First-principles data

crystal & space group & case & theory & remark & result \\
\hline
β-Si$_{3}$N$_{4}$(0001) with surface group densities of 6.0 nm⁻² (OH) and 6.0 nm⁻² (NH) & - & MoO2Cl2 adsorbed on a full inhibitor layer of (dimethylamino)trimethylsilane (bound by SiMe3(NMe2) + H* → SiC3H9* + C2H7N; 2.0 per nm²), less one molecule per cell,, at a gas pressure of 10 Pa, in a 1.50 nm² simulation cell & transition-state theory on rev-vdW-DF2//r2SCAN+rVV10 & not checked against measurements; the slab has a lower form; with estimated vibrations & log10 θ$_{mol}$,eq (fractional, non-reactive) at 400 °C -8.9 \\
a 6-atom Ta cluster on Si(111), with one CH3 on each top Si atom & - & lowest form found, unreacted with the surface & HSE06+D3(BJ)//r2SCAN+rVV10 & the same calculation in r2SCAN+rVV10 missed its lab check & cohesive energy per atom of the adsorbed cluster, including its bonding to the surface, vs. free atoms (positive = bound) 4.65 eV \\
amorphous InGaZnO4 of low density (5.53 g/cm³) & - & O atom (bonded to 2 In, 1 Ga and 1 Zn; 2.60 Å from the defect) at interstitial H (charge -1; as a hydroxyl; nearest metals Zn at 2.4 Å, Ga at 2.4 Å, Ga at 2.5 Å, Ga at 2.6 Å and In at 2.7 Å) & r2SCAN meta-GGA & such values missed their lab check; a learned potential made the glass; metals trap two of the electrons, and in HSE06 such forms are almost never as stable as charge +1; includes a lasting rearrangement of the glass & ¹⁷O quadrupole coupling C_Q (eQV_zz/h) 4.03 MHz; quadrupolar asymmetry 0.60 \\
an isolated pair of neutral K and Co atoms & - & lowest electronic state found, head-on collision, by centre-of-mass energy & scalar-relativistic CCSD(T) & not checked against measurements & r$_{min}$ at 1000 eV 0.4971 Å; r$_{min}$ at 3000 eV 0.3317 Å \\
single-layer Ga$_{2}$S$_{3}$ with an α-In$_{2}$Se$_{3}$-type structure & - & relaxed from an initially polar configuration at a biaxial strain of -4%, lower cations in fourfold and upper cations in sixfold coordination & DFT-LDA & not checked against measurements & lattice parameter a 3.412 Å; thickness measured from the bottom atomic plane to the top atomic plane 6.03 Å; height of the middle anion above the metals' mean 0.318 Å; P_2D (out of plane, positive upward) -14.00 pC/m; electric potential of the vacuum above relative to the vacuum below -1.581 V; mean in-plane 2D stress (positive if tensile) -7.41 N/m \\
amorphous Ga2O3 & - & O atom (of a hydroxyl; neighbours Ga at 1.89 Å (which has 4 O), Ga at 1.99 Å (5 O); H at 0.985 Å; 0.98 Å from the defect) at interstitial H (charge +1; as a hydroxyl; nearest metals Ga at 2.4 Å, Ga at 2.5 Å, Ga at 2.8 Å, Ga at 3.3 Å and Ga at 3.3 Å) & HSE06 on r2SCAN geometries & such values missed their lab check; a learned potential made the glass; includes a lasting rearrangement of the glass; the sign means little, as η is near 1 & ¹⁷O quadrupole coupling C_Q (eQV_zz/h) 6.02 MHz; quadrupolar asymmetry 0.90 \\
an O vacancy in amorphous Ga-Zn oxide (Ga:Zn = 1:5) & - & mean over 10 sites with 4 Zn around the O site & HSE06 hybrid DFT & a learned potential made the glass; not checked against measurements; the RPA puts such levels lower in energy & (0/+2) CTL below the CBM 0.42 eV; E$_{CBM}$ − ε(+2/0), with any energy-lowering hop made in each charge state 0.15 eV; (+2/0) level depth below E$_{C}$, both charge states fixed at one site 0.46 eV \\
the gas-phase reaction Ir(MeCp)(cod) + H2 → IrH(cod) + MeCpH & - & cod: 1,5-cyclooctadiene & ωB97M(2)//PBE0-D3(BJ) & not checked against measurements & heat of reaction at 298 K (ΔH, negative if exothermic) 268.9 kJ mol⁻¹ \\
low-k OSG hydrolysis in water with HF assisting (cluster Si(CH$_{3}$)(OH)$_{2}$-OSiH$_{3}$, Si-O bond broken) & - & 3 extra explicit H2O, [etchant] = 1 M, direct route, no adduct & r2SCAN-D4/SMD//B3LYP-D4 & this method missed its lab check & Gibbs free energy of association of the separated reactants into the reactant complex at 25 °C 13.9 kJ mol⁻¹; free-energy barrier from the separated reactants for forming one Si–O bond and cleaving another Si–O bond with 5 hydrogen transfers at 25 °C 83.0 kJ mol⁻¹; ΔG$_{PC}$ relative to isolated reactants (T = 25 °C) 29.0 kJ mol⁻¹ \\
amorphous In-Ga-Zn oxide (In:Ga:Zn = 3:1:2) & - & Zn atom (bonded to 4 O; 2.83 Å from the defect) at interstitial H (charge +1; as a hydroxyl; nearest metals Zn at 2.2 Å, Ga at 2.5 Å, Ga at 2.8 Å, Zn at 2.8 Å and In at 3.0 Å) & LAK on r2SCAN geometries & such values missed their lab check; a learned potential made the glass & ⁶⁷Zn C_Q 16.3 MHz \\
Ga-doped polar orthorhombic Hf$_{0.5}$Zr$_{0.5}$O$_{2}$ (Pca2₁) with Ga on 6.25% of cation sites and charge-compensating vacancies on 1.56% of O sites & - & (001) layer biaxially strained by -2%, one Hf$_{15}$Zr$_{15}$Ga$_{2}$O$_{63}$ quasirandom cell, no configurational averaging & r2SCAN+rVV10 & - & O effective coordination number 3.4; mean bond length of oxygen atoms 2.109 Å \\
gas-phase dissociation Ru(allyl)Br → RuBr + allyl & - & - & ωB97M-V//ωB97X-D3(BJ) & not checked against measurements; unsure, as CCSD(T) disagrees & bond dissociation energy at 0 K 2.88 eV \\
clean TiN (100) facet & - & reaction [C4H10N]* + Ru(tmm)(CO)3 → [C4H10N]Ru(tmm)(CO)2* + CO (Ru(tmm)(CO)3 = tricarbonyl(trimethylenemethane)ruthenium) at a full inhibitor layer of butylamine (bound by BuNH2 → C4H10N* + ½ H2; 5.6 per nm²), less one molecule per cell,, cell footprint 1.78 nm² & optB88-vdW//r2SCAN+rVV10 & not checked against measurements; the separated products may be too high & overall energy change of reaction from isolated reactants to isolated products 1.40 eV \\
unimolecular dissociation pathway Fe(NO)$_{2}$⁻ → NO⁻ + Fe(NO) in vacuum & - & - & ωB97M-V//ωB97X-D3(BJ) & not checked against measurements; spin-contaminated; a species has a lower electronic state than the one used; a ground state's spin is unsure; the ion may have a lower form & energy change on dissociation at 0 K 3.26 eV \\
gaseous YCl2(OEt) & - & name: dichloro(ethoxo)yttrium & B2GP-PLYP-D3(BJ)//ωB97X-D3(BJ) & not checked against measurements & vertical ionization potential 10.52 eV; first adiabatic ionization energy 9.67 eV; vertical EA 0.92 eV; EA_adiab 1.08 eV; VDE of the anion 1.28 eV \\
anatase TiO$_{2}$ with 6 Ti replaced by Zr in a supercell of 8 formula units & - & stress-free P$\bar{1}$ structure, one SQS configuration & r2SCAN+rVV10 & not checked against measurements & shortest unit-cell edge 3.942 Å; second-longest lattice constant 3.945 Å; lattice constant along the longest crystallographic axis 10.425 Å; formula-unit volume 40.53 Å³; largest displacement magnitude u$_{max}$ from ideal positions 0.21 Å \\
Al3Sc & Pm-3m & Nb on Al's site, rich limits set by the pure elements or spontaneous vacancies, ignoring other compounds & optB86b-vdW on r2SCAN geometries & not checked against measurements & solution energy of Nb under Al-rich conditions, relative to bulk Nb 1.03 eV; solution energy of Nb under Sc-rich conditions, relative to bulk Nb 0.39 eV \\
Co/h-BN free-standing monolayer with a pentagon-heptagon grain boundary, tilt angle 21.8°, homoelemental B-B bonds (one Co atom) & - & where the adatom comes to rest after approaching the upper face & r2SCAN+rVV10 & this method missed its lab check & z coordinate relative to the sheet's mid-plane 1.77 Å \\
Mo interstitial in a-Ta$_{4}$N$_{5}$ & - & relaxed from the largest voids, site-averaged & r2SCAN meta-GGA & a learned potential made the glass & Bader partial charge of molybdenum at rest, not at the saddle point 0.93 e; Bader atomic volume of Mo in the relaxed resting position 13.9 Å³; atomic magnetic moment of Mo at a local energy minimum 0.0 μ_B; nearest-neighbour distance from Mo at its equilibrium position 2.09 Å \\
2L α-In$_{2}$Se$_{3}$ (tetrahedral sides inward, AcBbA/BcCaB → AcBbA/CaAbC sliding) & - & strain: +4% biaxial, stacking order: bottom → top, anions: uppercase & optB86b-vdW & not checked against measurements; sensitive to the choice of valence shells; a change to the β form may be easier than sliding & activation energy for interlayer sliding 28.28 meV per unit cell; E$_{barrier}$/A for interlayer sliding 1.843 meV Å⁻² \\
the aqueous equilibrium [WO2(C4H4O6)(OH)]⁻ + H2O ⇌ [WO2(C4H3O6)(OH)(H2O)]²⁻ + H⁺ & - & ligand, in any protonation state: L-tartrate & r2SCAN-D4/SMD//B3LYP-D4 with 12 explicit outer waters & the same calculation in ωB97M-V/SMD missed its lab check; the method's mean absolute error on like measurements is 2.6 log units & pKa value at 25 °C 3.3 \\
Ca$_{2}$TiO$_{4}$ in the Ruddlesden-Popper structure & - & (001) film, in-plane strain ε$_{xx}$ = ε$_{yy}$ = -2%, space group Pbca, ideal RP cell frame with a ≤ b & DFT (PBEsol) & not checked against measurements & cell length a 3.737 Å; lattice parameter b 3.737 Å; unit cell parameter c 12.065 Å; formula-unit volume 84.27 Å³; mean octahedron–anion–octahedron bond angle 154.4 deg \\
Ru(0001), with a quarter layer of O in hcp hollows (2×2) & - & band of the symmetric Ru-O stretch of O bonded to three Ru (mixed with the motion of the slab's own bonds; 4 modes per cell), cell covering 1.0 square nanometres & DFT (PBEsol) & such values missed their lab check in r2SCAN+rVV10 & intensity-weighted average harmonic wavenumber 529 cm-1 \\
Mo/Si-terminated A15 Mo3Si(100) with 15.7 O atoms per nm², deposited at random and annealed & - & sample-averaged (N = 2), 95 Å² surface area per cell & PBEsol + Boltzmann transport & the same calculation in r2SCAN missed its lab check on pure metals & complement of the specularity parameter, 1 - p (0 for specular scattering) 0.778; surface-scattering contribution to the resistivity–thickness product per surface, thick-film limit, averaged over current directions 15.44 μΩ cm nm; surface-induced resistivity increment times thickness, Δρ$_{s}$·d, per surface (thick film, transport along the lower-resistivity of two orthogonal surface axes) 15.18 μΩ cm nm; size-effect resistivity increment times thickness for each surface of a thick film, current parallel to the more resistive of two mutually perpendicular surface axes 15.70 μΩ cm nm \\
pair of neutral Zn and Pt atoms in vacuum & - & lowest-lying state found, measured from the free-atom dissociation limit & scalar-relativistic Hartree-Fock & not checked against measurements; lacks spin-orbit coupling, which matters here & interatomic potential at 1 Å 178.0 eV; interatomic potential at 1.1 Å 113.3 eV; interatomic potential at 1.2 Å 73.16 eV; interatomic potential at 1.3 Å 47.07 eV; interatomic potential at 1.4 Å 30.29 eV; interatomic potential at 1.5 Å 19.11 eV \\
the gas-phase addition WO2Cl2 + Si2H6 → W(SiH3O)2Cl2 & - & - & transition-state theory with Eckart tunneling on ωB97M-V//ωB97X-D3(BJ) & not checked against measurements; spin-contaminated; needs a change of spin, so may be far slower; may be far slower at low pressure; a path in another spin may be far faster; strong spin-orbit coupling is left out & base-10 logarithm of the high-pressure-limit probability of reaction per collision on the singlet potential energy surface at 100 °C -33.7; base-10 logarithm of the high-pressure-limit probability of reaction per collision on the singlet potential energy surface at 200 °C -27.8; base-10 logarithm of the high-pressure-limit probability of reaction per collision on the singlet potential energy surface at 300 °C -23.9; base-10 logarithm of the high-pressure-limit probability of reaction per collision on the singlet potential energy surface at 400 °C -21.1 \\
α-Al$_{2}$O$_{3}$ & - & Hf$_{Al}$, charge 0, spin 1/2, about C3 symmetry, nucleus: O with 4 Al at 1.86 to 1.98 Å, 3.3 Å from the atom with the most spin, mean of 3 alike & HSE06 hybrid DFT & - & spin-up minus spin-down p occupation in the atom's PAW sphere 0.007 electrons \\
cubic AlNi & Pm$\bar{3}$m, #221 & random distribution of nickel vacancies, c = 6.1/100 per lattice site, or 12% relative to Ni sites only & LDA on PBEsol geometries & - & N(E$_{F}$) 0.38 states/(eV atom) \\
CHCHCHCC(a) → CHCHCC(a) + CH(a) on the copper (111) surface & - & - & RPBE//rev-vdW-DF2 & not checked against measurements & reaction energy relative to isolated adsorbed species, without coadsorbate interactions 1.57 eV \\
α-cristobalite SiO$_{2}$(101) with 4.9 Q3 silanols per nm² & - & etch step (*O)SiF3 + HF(g) + NH3(g) → *OH + NH3(g) + SiF4(g) (HF breaking the last Si-O back bond, with NH3 as the proton's relay; once the site has reacted with 2 HF), simulation cell with a 1.63 nm² cross-section parallel to the surface & r2SCAN+rVV10 & - & length of the newly formed O-H bond in the product 0.98 Å \\
cubic AlRu & Pm$\bar{3}$m, #221 & freestanding 1.05-nm-thick (110)-oriented thin film, 5 atomic layers thick, top surface covered by an ordered fluorine overlayer at 7.9 atoms nm⁻² & r2SCAN meta-GGA & magnetic here, unlike the bulk, perhaps spuriously; functionals differ widely on its moments & DOS at E$_{F}$ per conductor atom 0.798 states/(eV atom) \\
unsaturated Si bond with three Si back-bonds near the SiO$_{2}$/Si$_{0.75}$Ge$_{0.25}$(001) interface, Si$_{0.75}$Ge$_{0.25}$ being strained to Si & - & 0.8 Å into the Si0.75Ge0.25 from interface 2, total charge 0, reaction: Si-H + HF → Si-F + H2 & HISS & one path at one site in one model; not checked against measurements & IS energy vs. isolated neutral passivated site + HF(g) 0.10 eV; saddle-point energy measured from the neutral passivated site and a gas-phase HF molecule at infinite separation 1.76 eV; energy of the final state with respect to the neutral passivated site alone and a free HF molecule -0.19 eV; E(separated products) − E(separated reactants) -0.76 eV \\